DFT results

Compound	Symmetry	System	Theory	Result
monoclinic Ni₆PtPd	Cm	-	r2SCAN	DOS near E_F (about ±0.4 eV) 1.117 states/eV per atom; spin polarization near the Fermi level -71.62 %; largest on-site spin moment 0.893 μ_B
tetragonal Ta₄Ru₂NiPdSn₄	I4̄	-	r²SCAN+rVV10	computed energy band gap 0.59 eV
tetragonal Y₂NbVO₈	I4̄m2	+0.5% biaxial strain parallel to (110)	HSE06	strain component in the direction normal to (110) -0.630 %
monoclinic CdGa₄P₄Se	Cm	-	SevenNet-0 (machine-learned potential)	average volume per atom 22.2 Å3/atom